Calculated properties

formula & method & result \\
\hline
gas-phase reaction ZnCpMe → ZnMe + Cp & PBE0-D3(BJ) & shortest Zn-C bond to the ligand that leaves, measured in the reactant before dissociation 2.253 Å; d$_{max}$(Zn-C) to the leaving ligand in the reactant 2.261 Å; total WMBO to the leaving ligand 0.40; Q$_{Bader}$(L), L = leaving ligand, reactant geometry -0.53 e; vertical electronic dissociation energy (unrelaxed fragments) 327 kJ/mol \\
gas-phase reaction Zn(EtCp)2 → Zn(EtCp) + EtCp & PBE0-D3(BJ) & shortest Zn-C bond to the ligand that leaves, measured in the reactant before dissociation 1.977 Å; d$_{max}$(Zn-C) to the leaving ligand in the reactant 3.390 Å; total WMBO to the leaving ligand 0.67; relaxed force constant of the breaking bond 185 N/m; Q$_{Bader}$(L), L = leaving ligand, reactant geometry -0.45 e; vertical electronic dissociation energy (unrelaxed fragments) 299 kJ/mol \\